Calculated properties

According to r²SCAN+rVV10, the (010) surface of Ti4Fe2As3 (Amm2) (11.1 Å film) (remark: doubtful) has a near-Fermi-level density of states (DOS, window half-width ≈ 0.2 eV) of 0.511 states/eV per atom, a spin polarization around the Fermi energy of -28.10 % and a maximum local spin moment of 3.029 μB.